Computed values

WMoC2 [P-1] / optB86b-vdW (remark: doubtful: it includes the strain energy of another functional's geometry) / ΔE_mix vs. Cmcm WC and Cmcm MoC -5.224 meV/atom